compound & symmetry & case & theory & max. displacement of host atoms [angstrom] \\
\hline
LiAlS₂ (lithium aluminum disulfide) & R3m & neutral point defect Alᵢ, supercell of 28 atoms & DFT (PBEsol) & 0.649 \\
MoTiS₂Se₂ & P3m1 & neutral point defect Fᵢ, supercell of 24 atoms & r2SCAN+D3(BJ) & 0.751 \\
MoTaN₂ & Pmm2 & neutral point defect Oᵢ, supercell of 32 atoms & DFT (PBE) & 0.638 \\
In₂GeSiO₇ & Cm & neutral point defect Va_O (site 4 of 5), supercell of 33 atoms & DFT (PBEsol) & 0.287 \\
MgSr₂H₆ & P3̄m1 & neutral point defect Liᵢ, supercell of 27 atoms & DFT (PBEsol) & 0.459 \\
NbWS3Se & P3m1 & neutral W interstitial, 24-atom cell & rev-vdW-DF2 & 3.053 \\
α-cristobalite SiO2 & P41212 & neutral O interstitial, 24-atom cell & DFT (PBEsol) & 0.852 \\
Al₉Co₂Eu & P6/mmm & neutral point defect Nᵢ, supercell of 24 atoms & DFT (PBE) & 0.110 \\
HfZr3O8 & Pmm2 & neutral Cu interstitial, 24-atom cell & DFT (PBE) & 0.275 \\
ordered Hf₀.₅Zr₀.₅S₂ & P3̄m1 & neutral point defect Oᵢ, +1.5% biaxial strain in the (0001) plane, 24-atom supercell & PBE+D3(BJ) & 0.926 \\
In₃P₂As & I4̄m2 & neutral point defect Pᵢ, supercell of 30 atoms & DFT (PBE) & 0.970 \\
Ti₂Ni & Fm3̄m & neutral point defect Bᵢ, supercell of 24 atoms & DFT (PBEsol) & 0.182 \\
NiSi3P4 & Fmm2 & neutral Li interstitial, under +0.75% of biaxial strain in the (110) plane, 32-atom cell & DFT (PBEsol) & 0.092 \\
Ti₂BiLiO₆ & Pm & neutral point defect Va_O (next to 2 Ti), supercell of 30 atoms & DFT (PBE) & 0.400 \\
Pb₂ZrTiO₆ (PZT 50/50) & P4mm & neutral point defect Va_O (next to 1 Zr), supercell of 30 atoms & DFT (PBE) & 0.589 \\
Pt₂SnSe₆ & P3̄m1 & neutral point defect Oᵢ, supercell of 36 atoms & r2SCAN+D3(BJ) & 0.570 \\